At the PET-OMAD-S (machine-learned potential) level, CaCd2Sb2 [P-3m1] shows an enthalpy of formation of -0.46 eV per atom.
According to HSE06 hybrid DFT, Mo2InSn3 [Fmm2] has an enthalpy of formation of 0.09 eV per atom.
At the BLYP level, CsRbIn2I4 [C2] (remark: doubtful: it includes the strain energy of another functional's geometry) shows an enthalpy of formation of -1.14 eV per atom.
According to GAM, Ga6NP4As [R3] has an enthalpy of formation of -0.24 eV per atom.
According to HSE06 hybrid DFT, Zr4CuAg [P4/mmm] has an enthalpy of formation of -0.12 eV per atom.
At the DFT (PBEsol) level, Ga7As3Sb4 [R3m] shows an enthalpy of formation of -0.17 eV per atom.
According to rMS-RPBEl, SrCaCuGa [Amm2] (remark: doubtful: it includes the strain energy of another functional's geometry) has an enthalpy of formation of -0.20 eV per atom.
According to DFT (PBEsol), BeCd4Se5 [R3m] has an enthalpy of formation of -0.54 eV per atom.